Computed values

orthorhombic Ba4 C1 Ca1 Cu2 O9 [Amm2, #38]; r2SCAN (remark: Its Cu is formally divalent, but has no moment here. Opposed spins weren't tried, and may lie lower and have a far wider gap, so this state and its values may be false); compression modulus 82 GPa
tetragonal Fe1 Ga1 Ni1 O4 [P4₁22, #91]; r2SCAN+U; compression modulus 205 GPa
monoclinic Sr(VO)₂(PO₄)₂·4H₂O [Cc, #9]; r2SCAN+U; compression modulus 80 GPa
monoclinic Ag1 Ge1 O5 Ta1 [C2/c, #15]; r2SCAN; compression modulus 101 GPa
NiGe(BO3)2 [R-3]; r2SCAN+U; compression modulus 193 GPa
La3MnGa5O14 [P321]; r2SCAN+U; compression modulus 145 GPa
monoclinic Cs2 O12 Ta1 U3 [C2/m, #12]; r2SCAN+U; compression modulus 84 GPa
monoclinic B1 Cs1 Fe1 H1 O9 P2 [P2₁/c, #14]; r2SCAN+U; compression modulus 45 GPa
rhombohedral Pt1 Te1 [R-3m, #166]; r2SCAN+rVV10; compression modulus 68 GPa
Ag5ScF8 [I-4]; r2SCAN; compression modulus 82 GPa
rhombohedral CH₃O₄PZn [R-3, #148]; r2SCAN+rVV10; compression modulus 42 GPa
pyrochlore Dy₂V₂O₇; r2SCAN+U; compression modulus 216 GPa
Cs4UO2(CO3)3 [C2/c]; r2SCAN; compression modulus 25 GPa
monoclinic rubidium copper trichloride [C2/c, #15]; r2SCAN+rVV10; compression modulus 20 GPa
ZnMnTe2 [R3m]; r2SCAN+rVV10; compression modulus 47 GPa
C7H7IN2O3 [P-1]; r2SCAN+rVV10; compression modulus 15 GPa
monoclinic B1 F3 H2 O1 [P2₁/c, #14]; r2SCAN+rVV10; compression modulus 17 GPa
Mn6AlGe [P4/mmm]; r2SCAN; compression modulus 96 GPa
orthorhombic Ge2 La1 Ta4 [Cmmm, #65]; r2SCAN; compression modulus 139 GPa
tetragonal B2 Ni2 Zr1 [I4/mmm, #139]; r2SCAN; compression modulus 245 GPa
orthorhombic Ag2 Eu1 [Imma, #74]; r2SCAN; compression modulus 52 GPa
tetragonal Cr1 Mo1 W6 [P4/mmm, #123]; r2SCAN; compression modulus 305 GPa
hexagonal In6 La1 Pd4 [P-6m2, #187]; r2SCAN; compression modulus 100 GPa
triclinic C₅H₈N₆O [P-1, #2]; r2SCAN+rVV10; compression modulus 19 GPa
PdAs2O6 [P-31m]; r2SCAN; compression modulus 167 GPa
orthorhombic Nb1 Pt2 Sc1 Sn2 [Pmn2₁, #31]; r2SCAN; compression modulus 144 GPa
rhombohedral Hf4 S8 Sr1 [R-3m, #166]; r2SCAN; compression modulus 44 GPa
tetragonal Ca2 Mg1 P3 Rh4 [P-4m2, #115]; r2SCAN; compression modulus 136 GPa
monoclinic As2 O6 Rh1 [C2/m, #12]; r2SCAN; compression modulus 177 GPa
hexagonal Ga3 In2 Pd1 [P6₃/mmc, #194]; r2SCAN; compression modulus 71 GPa
Y2RhZn2 [C2/c]; r2SCAN; compression modulus 77 GPa
triclinic Fe₂(NH₃)₁₀OCl₄·8NH₃ [P-1, #2]; r2SCAN+U+rVV10; compression modulus 15 GPa